Calculated properties

1. oxygen vacancy in low-density amorphous InGaZnO$_4$ (4.75 g/cm³), E$_F$ = E$_{CBM}$, μ = ½E(O$_2$): DFT-HSE06 (remark: a learned potential made the glass; not checked against measurements) σ(E$_f$) over sites, q = +2 0.66 eV, σ(E$_f$) over sites, q = 0 0.50 eV